First-principles data

HSE06 on r²SCAN geometries gives an O atom (bonded to 2 In and 2 Zn; 3.58 Å from the defect) at an O vacancy (charge +2; the missing O was bonded to 1 In and 3 Zn; nearest metals Zn at 1.8 Å, In at 2.5 Å, Zn at 2.5 Å, Zn at 2.6 Å and In at 3.3 Å) in amorphous In-Zn mixed oxide with a molar In-to-Zn ratio of 1:2 (remark: such values missed their lab check; a learned potential made the glass; includes a lasting rearrangement of the glass) an electric quadrupole coupling constant C_Q of the O-17 nucleus of 3.05 MHz.
PBEsol ΔSCF on r²SCAN+rVV10 geometries gives a C atom (in C3H8N; bonded to 2 H, C and N) of the adsorbed product of the step Hf(NEtMe)4 → Hf(NEtMe)3* + NEtMe* on fully dehydroxylated α-quartz SiO2(0001) face with surface siloxane bridges (adsorbed at a surface density of 0.70 × 10¹⁴ per cm²) (remark: its lab check passed, but had no case like this; the product may have lower forms) a C 1s binding energy (referenced to the vacuum level of the adsorbate-free surface, calibrated to one measured line) of 291.56 eV.
r2SCAN meta-GGA gives an unsupported (0001) film with a thickness of 2.99 nm, made of Ru (space group P6_3/mmc, No. 194) (14 atomic layers thick, top surface covered by an ordered fluorine overlayer at 7.9 atoms nm⁻²) a separation of atomic planes 1 and 2 from the top after relaxation of 2.028 angstrom, a separation of atomic planes 2 and 3 from the top after relaxation of 2.151 angstrom and a separation of atomic planes 3 and 4 from the top after relaxation of 2.152 angstrom.
HSE06 on r²SCAN geometries predicts that an O atom (bonded to 2 In, 1 Ga and 1 Zn; 2.66 Å from the defect) at an O vacancy (charge +2; the missing O was bonded to 1 In and 2 Ga; nearest metals In at 2.4 Å, Ga at 2.4 Å, Zn at 2.7 Å, Zn at 2.8 Å and Zn at 3.0 Å) in amorphous In-Ga-Zn-O (In:Ga:Zn = 1:2:1) (remark: such values missed their lab check; a learned potential made the glass) has an electric quadrupole coupling constant C_Q of the O-17 nucleus of 2.68 MHz.
r2SCAN meta-GGA predicts that Te-doped GaP (F-43m, 3.9×10²⁰ cm⁻³, 1.56% of P sites substituted) (periodically repeated neutral dopants, lattice constants fixed at the undoped r2SCAN values, no SOC) (remark: the same calculation in HSE06 missed its lab check) has a theoretical energy gap change due to doping, between the band edges of host character of -0.022 eV.
HSE06 hybrid DFT predicts that the F–Sc complex (F_O–Sc_Mg) in periclase (MgO) (charge 0, spin 1, about Cs symmetry, nucleus: Mg with 5 O at 2.03 to 2.14 Å, 2.93 Å from the atom with the most spin, mean of 2 alike) (remark: the ground state is unsure) has a ²⁵Mg NQCC of -3.18 MHz, an asymmetry of the EFG tensor of 0.46, an integrated spin magnetization in the atom's Voronoi volume of 0.182 electrons, a PAW-sphere s spin population of the atom of 0.028 electrons, a PAW-sphere p spin population of the atom of 0.018 electrons and an atomic d spin population ρd (PAW sphere) of 0.006 electrons.
r²SCAN+rVV10 gives the reaction C-H* + ZnEt2 → C-ZnEt* + C2H6 (ligand exchange on a hydrogen-ended surface) on diamond(111), with one H on each top C atom (0.88 nm² cell) a Zn-C bond length of the newly formed bond in the product of 1.97 angstrom.
HSE06 hybrid DFT gives Ge on Ga's site next to interstitial F in wurtzite GaN (space group P63mc) (charge +1, spin 1/2, about C1 symmetry, nucleus: Ga with 4 N at 1.89 to 1.95 Å, 1.89 Å from the atom with the most spin) (remark: this charge is never the stable one) a ⁶⁹Ga quadrupole coupling constant of 18.0 MHz, an asymmetry of the EFG tensor of 0.41, an integrated spin magnetization in the atom's Voronoi volume of -0.004 electrons, a PAW-sphere s spin population of the atom of -0.006 electrons, a PAW-sphere p spin population of the atom of -0.010 electrons and an atomic d spin population ρd (PAW sphere) of 0.011 electrons.